Computed values

[EAM (force field)] Fe2Co2PdNi [No. 123]: shear modulus (VRH average) = 50.53 GPa, VRH-averaged elastic modulus E = 137.7 GPa, elastic stiffness c11 = 190.4 GPa, elastic stiffness c12 = 156.7 GPa, elastic stiffness c13 = 158.5 GPa, elastic stiffness c33 = 180.2 GPa
[PET-OMat-S (machine-learned potential)] PdAuAg6In4 [No. 8]: shear modulus (VRH average) = 19.21 GPa, VRH-averaged elastic modulus E = 53.31 GPa, Poisson's ratio from the Hill-averaged bulk and shear moduli = 0.388, speed of sound (longitudinal, polycrystalline) = 3.204 km s⁻¹, shear sound speed (polycrystalline) = 1.372 km s⁻¹, elastic-constant Debye temperature T_D = 172.7 K